Simulation summary

diamond (carbon), neutral native C interstitial (C$_{\mathrm{i}}$), 54-atom simulation cell
functional: DFT (PBE)
largest local spin magnetic moment μ$_{spin}$: 0.274 Bohr magnetons

MgCdHg3S5 (Imm2)
functional: PBE0
theoretical minimum direct band gap: 1.978 eV

CdGePAs (R3m, #160), Se-on-As substitution (Se$_{\mathrm{As}}$), 1/7 substitution
functional: PET-OMat-S (machine-learned potential)
energy of substitution: -1.0 eV

TaP (P-6m2), (11-20) surface, 11.6 Å film
functional: DFT (PBEsol)
mean density of states in a window of roughly ±0.2 eV centred on E$_{F}$: 0.434 states/eV per atom

KBiS2 (R-3m), (11-20) surface, 10.4 Å film
functional: HSE06 hybrid DFT
valence band maximum below the vacuum level: 4.8 eV

cobalt disilicide, thin film exposing the (111) face, ~9 Å thick, outermost Si replaced by V
functional: DFT (PBEsol)
mean density of states in a window of roughly ±0.2 eV centred on E$_{F}$: 0.497 states/eV per atom

(11$\bar{2}$0) GeC$_{5}$ surface (P3m1, #156), 8.3 Å thick
functional: HSE03
theoretical minimum direct band gap: 1.356 eV

YMnSi (P4/nmm), (100) surface, 7.8 Å film
functional: DFT (PBEsol)
average nearest-neighbor distance: 2.480 Å
z$_{max}$ − z$_{min}$ of the slab's atomic positions: 5.881 Å
shortest interatomic distance: 2.302 Å

natisite-type lithium titanium silicate
functional: DFT (PBEsol)
average high-frequency dielectric constant: 3.595
n$_{avg}$ (long-wavelength limit, mean over directions): 1.896
optical anisotropy Δn (n$_{e}$ − n$_{o}$): -0.061

RhBaSrO$_{4}$ (I4mm, #107)
functional: DFT (PBE)
remark: doubtful
net magnetic moment μ: 0.1 μB/atom

(100) Ti$_{5}$C$_{2}$N$_{3}$ surface (C2/m, #12), 4.4 Å thick
functional: PET-MAD-S 1.6 (machine-learned potential)
surface formation energy: 4.4 J m-2

Cd₈SSeTe₆ (Cm)
functional: DFT (PBEsol)
density: 5.746 g/cc
average nearest-neighbor distance: 2.688 Å
cell length a: 14.70 Å
lattice parameter b: 8.978 Å
unit-cell parameter c: 10.70 Å
angle between the a and c axes of the conventional cell: 133.4 degrees